Crystal; Symmetry; Functional; Remark; Result
Ir₂Si(010) surface; Pnma; DFT (LDA); -; E_vac − EF 5.40 eV
2H-barium cobaltite; -; DFT-r2SCAN; -; "particle elongation (Gibbs–Wulff construction) 1.72; equilibrium morphology flatness 1; fraction of the Wulff shape covered by the predominant {hkl} family 62 %; weighted surface energy of the Wulff shape 0.79 J m-2; E_f of a 5 nm nanoparticle -1.966 eV/atom; sphericity Ψ of the equilibrium particle shape 0.89"
La₂ZnO₄; Pnma; DFT-r2SCAN; without LO-TO splitting; top zone-centre optical mode 662 cm-1
AgGa₇Al₈Sb₁₆; P1; DFT-PBEsol; -; magnetization M 0.00 μ_B/atom
Sc₃VO₆; Ia3̄; r2SCAN+rVV10; -; cell volume per atom 11.4 Å³ per atom
Ta₂Fe₃Ga; P6₃/mmc; DFT-r2SCAN; -; "density 12.17 g/cm3; energy relative to the most stable decomposition products -40 meV/atom; atomisation energy per atom 5.65 eV/atom; density of states at the Fermi energy 0.67 per eV per atom"
Rb₂GeS₃; C2/m; DFT-r2SCAN; -; "self-trapped hole level depth 1.32 eV; EST (hole) 0.41 eV"
Hg2Cd2ZnTe5; C2; DFT-r2SCAN; -; K0 42 GPa
Ag₂ZnIn₂S₅; C2; DFT-HSE06; -; cell volume per atom 23.8 Å³ per atom
Ca3Au3In; Pnma; r2SCAN+rVV10; -; K0 60 GPa
Cu₂InBSe₄; I4̄; the study of doping limits (r2SCAN+rVV10, against HSE06's band edges); -; "n-type Fermi-level limit below EC 1.11 eV; p-type pinning level E_pin − E_VBM -0.29 eV; doping limit (lesser of n-type and p-type) -0.29 eV"
RuSn₂; I4/mcm; DFT-r2SCAN; -; "density 9.58 g/cm3; energy relative to the most stable decomposition products 68 meV/atom; atomisation energy per atom 4.37 eV/atom; density of states at the Fermi energy 0.57 per eV per atom"
Ca₂Pd₆Sb; C2/m; DFT-r2SCAN; -; calculated band gap Eg 0.00 eV
PtZnGa; Pnma; DFT-r2SCAN; -; magnetization M 0.00 μ_B/atom
BaRhBi; Pnma; DFT-r2SCAN; -; "density 9.18 g/cm3; energy relative to the most stable decomposition products 165 meV/atom; atomisation energy per atom 3.83 eV/atom; density of states at the Fermi energy 0.65 per eV per atom"
Cs₃TaO₄; Pnma; DFT-r2SCAN; -; E_f -2.43 eV/atom